{"compound": "Na₃Cd₂CoO₆", "space_group": "C2/m", "method": "r2SCAN+U", "V/N [Å³/atom]": 11.8}
{"compound": "C₁₇H₁₃CuIN₃S", "space_group": "P1̄", "method": "r2SCAN+rVV10", "calculated bandgap energy [eV]": 1.31}
{"compound": "TiNbPtAl", "space_group": "Pmmm", "method": "r²SCAN", "formation enthalpy [eV atom⁻¹]": -0.68}
{"compound": "BiSn₂Te₃", "space_group": "Immm", "method": "r2SCAN+rVV10", "interband part of Im ε(ω) at a photon energy of 0.5 eV": 40, "interband part of Im ε(ω) at a photon energy of 0.75 eV": 61, "interband part of Im ε(ω) at a photon energy of 1 eV": 36, "interband part of Im ε(ω) at a photon energy of 1.25 eV": 45, "interband part of Im ε(ω) at a photon energy of 1.5 eV": 59, "interband part of Im ε(ω) at a photon energy of 2 eV": 28}
{"compound": "Li₂In₂GeSe₆", "space_group": "Cc", "method": "r2SCAN+rVV10", "electron DOS mass m_de [m_e]": 0.34, "CB effective density of states at 300 K [cm^-3]": 5e+18, "gap to the next-higher conduction band [eV]": 0.49, "hole effective mass m_h* [m_e]": 1.3, "valence band DOS mass [m_e]": 1.7, "valence-band effective DOS at 300 K [cm^-3]": 5.5e+19}
{"compound": "skutterudite ThPt₄Ge₁₂", "method": "r²SCAN", "second-order elastic constant C11 [GPa]": 191, "second-order elastic constant C12 [GPa]": 92.1, "second-order elastic constant C44 [GPa]": 24.8}
{"compound": "KCeBr4", "space_group": "C2/m", "method": "HSE", "calculated smallest valence-to-conduction band separation at the same k-point [eV]": 4.31}
{"compound": "Rb₃VBr₆", "space_group": "P2₁/c", "method": "r2SCAN+U+rVV10 shifted to the HSE06 gap", "static refractive index n(0)": 1.74, "optical permittivity ε_opt": 3.04, "refractive index n (λ = 589 nm)": 1.79, "Δn (long-wavelength limit)": 0.008, "optical birefringence at 589 nm": 0.010, "Abbe's number": 20}